Computed values

Formula & Case & Functional & Remark & ⁹¹Zr Fermi contact term A$_{iso}$ [MHz] \\
\hline
baddeleyite (zirconium(IV) oxide) & Ta$_{\mathrm{Zr}}$-Y$_{\mathrm{Zr}}$ complex, charge -1, spin 1/2, about C1 symmetry, nucleus: Zr with 7 O at 2.01 to 2.31 Å, 3.93 Å from the atom with the most spin & r²SCAN on HSE06 geometries & hardly checked against measurements for such a metal; the isotropic part is numerically unsure by about 3 MHz; the isotropic part lacks core polarization; in a test radical the isotropic part was over 25% off the all-electron value & 4.92 \\